Computed values

| Formula | Space group | Method | Highest Γ-point phonon frequency of the simulation cell [cm⁻¹] |
|---|---|---|---|
| tetragonal SrMg$_2$Sb$_2$ | I4/mmm | PBEsol | 309.5 |